Computed values

| Crystal | Symmetry | Case | Theory | Remark | Result |
|---|---|---|---|---|---|
| fcc Cu(100) roughened by 0.5 monolayer of its own atoms on random lattice sites | - | mean of 2 samples, 102 Å² surface cell | PBEsol + Boltzmann transport | the same calculation in r2SCAN missed its lab check | diffuse scattering fraction 1 - p (0 for specular scattering) 0.503; surface-scattering contribution to the resistivity–thickness product per surface, thick-film limit 5.77 μΩ cm nm |
| W_3 cluster on α-Al2O3(0001) hydroxylated with 15.3 bridging OH per nm² | - | - | r²SCAN+rVV10 | this method missed its lab check; reactions weren't searched for, so a lower one may exist | energy of the surface-bond-breaking configuration relative to the lowest-energy intact configuration -1.92 eV |
| amorphous Si3N4 with 4.3 NH2 and 4.3 NH per nm² | - | reaction [C2H3O2]* + WF6 → F* + [C2H3O2]WF5 at a full inhibitor layer of acetic acid (bound by AcOH + NH2* → C2H3O2* + NH3; 4.3 per nm²), less one molecule per cell,, 1.16 nm² cell | r²SCAN+rVV10 | an unconfirmed saddle; one patch of a glass that a learned potential made; the slab has a lower form | Bader net atomic charge of the reacting Si at the saddle point 3.20 e; Bader net atomic charge of the reacting O at the saddle point -1.24 e; Bader net atomic charge of the reacting W at the saddle point 3.34 e; Bader net atomic charge of the reacting F at the saddle point -0.82 e |
| excess nitrogen atom in a-WSi2 | - | in one cell, at the highest saddle of the easiest endless path, with nearby atoms Si 1.79, Si 1.83, W 2.13, W 2.16 Å away, without zero-point energy | RPBE on rescaled r²SCAN geometries | not checked against measurements; for H in metallic glasses such barriers are mostly above the measured ones; a learned potential made the glass | Ea for permeation from N2(g) per atom 1.61 eV; diffusion energy barrier 2.11 eV |
| Zr-substituted GaN in the rocksalt structure (cation-site occupancy: 18.8% Zr, 6.25% compensating vacancies) | - | unstressed, disorder represented by a single Ga36Zr9N48 quasirandom cell | HSE06 on r²SCAN+rVV10 geometries | the same calculation in r2SCAN+rVV10 missed its lab check | energy above the wurtzite phase 489.0 meV per formula unit |
| alpha-quartz O2Si | - | (C_{O}–H_{i}) defect complex, total magnetic moment 1 μB for q = 0 and 0 μB for q = -1 | hybrid DFT (HSE06) | such values missed their lab check | PL band width W(0 K) for electron capture by the 0 state 0.67 eV; spectral width of the emission at T = 0 K (h⁺ capture, initial q = -1) 0.69 eV |
| Hf0.5Zr0.5O2, polar orthorhombic phase (Pca21) | - | in-plane cell vectors of the polar phase's (001) plane scaled by 0% biaxial strain, own orientation of lowest energy, one special quasi-random Hf16Zr16O64 cell | r²SCAN+rVV10 | not checked against measurements | smallest pseudocubic lattice constant 5.040 Å; intermediate-length cell edge in the pseudocubic setting 5.063 Å; longest pseudocubic lattice parameter 5.250 Å |
| Ga3RuY | Pm-3m, cubic | r2SCAN-relaxed structure | HSE06 + Boltzmann transport with a constant mean free path | the same calculation in r2SCAN missed its lab check; the mean Hall coefficient's sign depends on the scattering that is assumed | ordinary Hall coefficient for ωcτ ≪ 1 at 295 K (RH < 0 for electrons) 0.135 ×10⁻¹⁰ m³/C |
| single gas-phase pair of neutral B and Bi atoms | - | lowest state found, referenced to the free atoms | scalar-relativistic ωB97M-V | not checked against measurements; lacks spin-orbit coupling, which matters here | E_int at R = 1.4 Å 8.761 eV; E_int at R = 1.5 Å 4.679 eV; E_int at R = 1.6 Å 2.021 eV; E_int at R = 1.8 Å -0.618 eV; E_int at R = 2 Å -1.786 eV |
| shorted FeCAP made of (001)-oriented Pca21 Hf0.5Zr0.5O2 and W(110) electrodes | - | 8-cation-layer monodomain film, cation-ordered, sharp interfaces, bcc W electrodes strained to the film lattice, 1/2 excess F per terminal cation at the top interface, P referenced to cubic fluorite and directed away from the top electrode | r²SCAN+rVV10 | not checked against measurements | P⊥(mid-film)/P⊥(bulk) 110 % |
| substitutional Ag at the Pt site 1.0 Å below the Si-terminated PtSi(011) surface | - | silver atom shifts off its nominal site on relaxing, crystal axes b < a < c | BEEF-vdW on rescaled rev-vdW-DF2 geometries | the same calculation in rev-vdW-DF2 missed its lab check on pure metals | substitution energy E_sub (Ag on the Pt site, elemental solid reference states) 1.71 eV; segregation energy relative to the equivalent site 4.0 Å below the surface (negative if this site is favored) -0.52 eV |
| AlCpI2 adsorbed on Al/Rh-terminated RhAl(110) | - | - | r²SCAN+rVV10//rev-vdW-DF2 | the same calculation in rev-vdW-DF2 missed its lab check on binding energies; some starts fell apart, so it may be short-lived | harmonic-oscillator adsorption free energy at 10 Pa, 200 °C -2.00 eV; harmonic-oscillator adsorption free energy at 10 Pa, 300 °C -1.68 eV; harmonic-oscillator adsorption free energy at 10 Pa, 400 °C -1.37 eV |
| In-Ga-Zn oxide (amorphous, 2:1:2 metal atomic ratio) | - | Ga atom (neighbours O at 1.83, 1.87, 1.90 and 2.07 Å; nearest metal Zn at 2.88 Å; 1.73 Å from the defect) at an O vacancy (charge +1; the missing O was bonded to 1 In, 1 Ga and 1 Zn; nearest metals Ga at 1.7 Å, Zn at 1.9 Å, In at 2.1 Å, Zn at 3.3 Å and In at 3.4 Å) | HSE06 on r²SCAN geometries | not checked against measurements; a learned potential made the glass; this method's Ga and In couplings were 30 to 70% too small in two measured radicals; the isotropic part lacks core polarization; this form is never the stable one in HSE06 | isotropic ⁶⁹Ga hyperfine interaction A_iso 618 MHz; smallest-magnitude principal value of the ⁶⁹Ga hyperfine tensor 587 MHz; intermediate-magnitude principal component of the gallium-69 hyperfine interaction 589 MHz; largest-magnitude ⁶⁹Ga A-tensor principal component 677 MHz |
| GaInO4Zn | P2/m, monoclinic | (Sn_{In}–O_{i}) defect complex, Ga and Zn ordered in rows, charge +1, on the In site with 6 O at 2.15 to 2.21 Å and the O site with 1 Ga at 1.94 Å and 3 In at 2.21 to 2.23 Å, atom: Sn with 6 O at 2.05 to 2.13 Å, part of the defect | DFT (r2SCAN) | - | Sn Bader charge q (ground state) 2.50 e |
| monoclinic O2Zr | - | (F_{O}–V_{O}) defect complex, most stable configuration on the diffusion path | DFT (r2SCAN) | the pair may not be bound; a rival form or path lies close; not checked against measurements | relaxation volume in charge state +3 with the Fermi level at the valence band maximum -1.2 Å3; ΔV_rel (q = +3, EF = EC) -0.8 Å3 |
| an isolated pair of neutral Cu and Tc atoms | - | lowest electronic state found, head-on collision, by centre-of-mass energy | scalar-relativistic r²SCAN | not checked against measurements; r2SCAN's free Tc atom has a configuration that isn't the lowest in CCSD(T) | closest-approach distance at 1 eV 1.794 Å; closest-approach distance at 3 eV 1.695 Å; closest-approach distance at 10 eV 1.514 Å; closest-approach distance at 30 eV 1.291 Å; closest-approach distance at 100 eV 1.036 Å; closest-approach distance at 300 eV 0.814 Å |
| Al-terminated Al3Ti(110) slab carrying adsorbed Al(N(CH3)2)(C2H5) | - | - | optB88-vdW//rev-vdW-DF2 | the same calculation in rev-vdW-DF2 missed its lab check | ΔE_form (ref. Al(s), CH4(g), NH3(g), H2(g)) 1.04 eV |
| clean Si(100)-p(2×2) buckled-dimer surface after addition of 3.4 F atoms per nm² | - | recoil ejection of SiF from the surface, COM kick to SiF along the outward normal, E_recoil = 8.549 eV, 3 Si-Si bonds to slab, group's Si at depth 1.52 Å from topmost atom, A_cell = 1.18 nm², T = 0 K, one run | r²SCAN molecular dynamics | - | ΔE_pot(t = 8.97 fs) 0.99 eV; ΔE_pot(t = 18.73 fs) 2.94 eV; ΔE_pot(t = 30.37 fs) 4.66 eV; ΔE_pot(t = 45.29 fs) 5.23 eV; ΔE_pot(t = 64.11 fs) 5.56 eV; ΔE_pot(t = 82.23 fs) 6.14 eV |
| gas-phase proton-transfer reaction TiCl4 + CH3OH → Ti(CH3O)Cl3 + HCl | - | - | CCSD(T)//ωB97X-D3(BJ) | the same calculation in ωB97M-V missed its lab check on activation energies; its basis overbinds saddles with such heavy atoms, so the barrier is probably too low | enthalpy of activation at 298 K (singlet pathway, from separated reactants) 21.0 kJ mol⁻¹ |
| the gas-phase dissociative electron attachment e⁻ + AlMe3(OH2) → AlMe3⁻ + H2O | - | - | PBE0-D3(BJ)//ωB97X-D3(BJ) | not checked against measurements | thermochemical threshold at 0 K 0.64 eV |
| substitutional F on the O site in amorphous In-Ga-O (In:Ga = 1:5) | - | at an O site with original Ga–O bond lengths of 1.84, 1.90 and 1.98 Å, EF at the CBM, referenced to ½F2 and ½O2 | HISS | a learned potential made the glass; not checked against measurements; one site in one model; in a larger cell the conduction band may take its electrons | E^f (q = -1) 1.41 eV |
| Pt/1T-HfSe2 monolayer with one upper-face Se monovacancy (one Pt atom, no substrate) | - | - | HSE06+rVV10 on r²SCAN+rVV10 geometries | not checked against measurements; leaving the opening costs more | energy barrier for penetration through the sheet from above, measured from the landing site 2.08 eV; out-of-plane diffusion barrier across the sheet from the bottom side, from the landing site 0.50 eV |
| pristine m-HfO2(001) | - | ordered monolayer of the thiol C12H26S (R-SH → RS* + H*, R = dodecyl, H* on a surface anion), packing density 3.79 molecules/nm², 1 per supercell | r²SCAN+rVV10 on rev-vdW-DF2 geometries | not checked against measurements | reaction energy per molecule relative to the uncoated surface and gas-phase molecules (negative = favorable) -2.76 eV |
| amorphous In-Ga-Zn oxide (In:Ga:Zn = 2:2:1) | - | O atom (bonded to 3 Ga; 3.88 Å from the defect) at interstitial H (charge +1; as a hydroxyl; nearest metals Ga at 2.4 Å, Ga at 2.4 Å, In at 2.9 Å, In at 3.1 Å and Ga at 3.1 Å) | DFT (r2SCAN) | not checked against measurements; a learned potential made the glass; without the cell's charged background, about 0.2 eV higher per unit of positive charge; with the core hole its sign may differ | O 1s XPS binding energy shift (initial-state approximation) referenced to the mean of all O sites in the defect-free film 0.35 eV; O 1s binding energy shift without final-state effects, relative to the same atom in the absence of the defect 0.04 eV |